Calculated properties

Nb2GaAl3 (R-3m) by DFT-PBEsol => minimum optical phonon frequency ω_min at the Γ point (imaginary modes negative) 87.37 1/cm
PdInSb4 (P4/mmm) by SevenNet-l3i5 (machine-learned potential) (remark: doubtful: it relaxed to a cell whose proportions differ from the given one's by over 8%) => minimum optical phonon frequency ω_min at the Γ point (imaginary modes negative) -62.16 1/cm
tetragonal MnRbS2 (I-4m2, #119) by DFT (LDA) (remark: not the ground state; doubtful) => minimum optical phonon frequency ω_min at the Γ point (imaginary modes negative) 95.13 1/cm
Cd6BeS3Te4 (R3m) by PET-MAD-S 1.6 (machine-learned potential) => minimum optical phonon frequency ω_min at the Γ point (imaginary modes negative) 18.02 1/cm